Calculated properties

r2SCAN+rVV10 predicts that a MgBr2(0001) (P-3m1)/NaYS2(0001) (R-3m) junction has an ideal work of separation of 0.237 J/m2, a d_min (film–substrate) of 3.20 Å and an interface dipole of 0.235 eV.
r2SCAN with HSE06 band edges predicts that TaSi2 on CdZnTe2(001) (remark: this method failed a lab check: a barrier's change between two contacts on one III–V crystal; this method failed a lab check: a barrier's change between two nitrides or other such compounds on Si or Ge) has an electron barrier height of 1.08 eV and a hole barrier height of 0.398 eV.